Compound & Space group & Functional & D(E_F) with spin-orbit interaction [per eV per atom] \\
\hline
Ni2CuAu & I-4m2 & r2SCAN & 1.07 \\